Calculations on an isolated H⁰–Hg⁰ atom pair (collision: head-on, energy: CM frame, electronic state: lowest found) with scalar-relativistic PBE0 (remark: not checked against measurements) yield a distance of closest approach (at 1 eV) of 1.328 Å, a distance of closest approach (at 3 eV) of 1.193 Å, a distance of closest approach (at 10 eV) of 0.990 Å, a distance of closest approach (at 30 eV) of 0.778 Å, a distance of closest approach (at 100 eV) of 0.556 Å and a distance of closest approach (at 300 eV) of 0.3813 Å.
With ωB97M-V//ωB97X-D3(BJ), we obtain for gaseous Ir(SiH2Cl)Cl2 (remark: the singlet is spin-contaminated, so the true gap may be twice this; strong spin-orbit coupling is left out) an energy of the singlet relative to the triplet of 21.5 kJ/mol.